formula  space group  case  functional  result
HfN  Fm-3m  randomly placed C atoms on N sites, 5.8 per 100 lattice sites, or 12% of the N sites  GGA-PBEsol  typical distance from C to the nearest C 3.20 Å; typical distance from C to the nearest N 3.18 Å; typical distance from C to the nearest Hf 2.23 Å; typical distance from N to the nearest N 3.16 Å; typical distance from N to the nearest Hf 2.24 Å; typical distance from Hf to the nearest Hf 3.17 Å
cubic scandium trialuminide (Al3Sc)  Pm-3m, No. 221  C atoms randomly occupying interstitial sites, defect-to-lattice-site ratio 2.9:100  GGA-PBEsol  typical distance from C to the nearest C 5.51 Å; typical distance from C to the nearest Sc 2.17 Å; typical distance from C to the nearest Al 2.02 Å; typical distance from Sc to the nearest Sc 4.05 Å; typical distance from Sc to the nearest Al 2.86 Å; typical distance from Al to the nearest Al 2.86 Å
cubic wolfram (W)  Im-3m, No. 229  C atoms randomly occupying interstitial sites, defect-to-lattice-site ratio 3.0:100  GGA-PBEsol  typical distance from C to the nearest C 4.84 Å; typical distance from C to the nearest W 1.95 Å; typical distance from W to the nearest W 2.70 Å
cubic copper (Cu)  Fm-3m, No. 225  C atoms randomly occupying interstitial sites, defect-to-lattice-site ratio 5.8:100  GGA-PBEsol  typical distance from C to the nearest C 3.38 Å; typical distance from C to the nearest Cu 1.88 Å; typical distance from Cu to the nearest Cu 2.49 Å